Calculations on the half-Heusler HoAuSn(110)/tetragonal CuInS2(110) interface with r²SCAN+rVV10 yield a work of separation (WoS) of 1.46 J/m², a shortest interfacial contact distance of 2.54 Å and an interface dipole Δ of -0.787 eV. With r²SCAN+rVV10, we obtain for 4H SiC(0001)A on R-3m LiRhO2(0001) a work of separation (WoS) of 3.09 J/m², a shortest interfacial contact distance of 1.79 Å and an interface dipole Δ of 3.12 eV.